1. Ga₄HCl₆ in #31: r²SCAN+rVV10 shifted to the HSE06 gap n(0) 1.98, electronic part of the relative permittivity (ε_el) 3.92, n(589 nm) 2.04, long-wavelength birefringence 0.028, optical birefringence at 589 nm 0.039, Abbe value 22
2. ZrVZn₄ in #216: r²SCAN magnetization 0.36 T, spin polarisation P(E_F) -33 %
3. CuPdP₂O₇ in #5: r²SCAN net spin moment 0.00 μ_B/atom
4. ScIn₂F₆ in #2: r²SCAN absolute value of eQV_zz/h at the indium nucleus 259 MHz, highest In NQR frequency 42.2 MHz
5. Y3RhPt2 in Cmmm: r²SCAN imaginary part of the dielectric constant due to interband transitions at 3 eV 6.0, imaginary part of the dielectric constant due to interband transitions at 5 eV 11
6. Hf₃VFe₄ in #123: r²SCAN magnetization 0.22 T, spin polarisation P(E_F) 25 %
7. V2CrGe6 in C222: r²SCAN number of electrons in occupied 4p states per Ge atom 2.7, normalized first moment of the occupied Ge 4p projected density of states about E_F -4.53 eV
8. GdCrPoO₆ in #163: r²SCAN nearest-neighbour Cr–O distance 1.95 Å, nearest-neighbour Po–O distance 2.08 Å, nearest-neighbour Gd–O distance 2.34 Å
9. Ba₃CdNb₂O₉ in #164: r²SCAN shifted to the HSE06 gap photon energy at which the direct absorption coefficient reaches 1 μm⁻¹ 4.72 eV, calculated absorption onset relative to the band gap 0.23 eV, photon energy at which the direct absorption coefficient reaches 10 μm⁻¹ 4.91 eV, direct-transition absorption coefficient α(589 nm) 0.00 per μm, ideal PCE at 0.5 μm absorber thickness (direct transitions only) 0.0 %
10. BaPdPuO₆ in #163: r²SCAN nearest-neighbour Pd–O distance 2.01 Å, nearest-neighbour Pu–O distance 2.06 Å, nearest-neighbour Ba–O distance 2.67 Å
11. PmYCl3 in C2/m: r²SCAN+rVV10 electron effective mass m* 1.70 mₑ
12. Ba₂InTaS₆ in #14: r²SCAN + SOC SOC-induced valence-band spin splitting 0.00 meV, spin-splitting parameter α of the valence band 0.00 eV Å, spin splitting of the conduction band 0.00 meV, conduction-band spin-splitting constant α 0.00 eV Å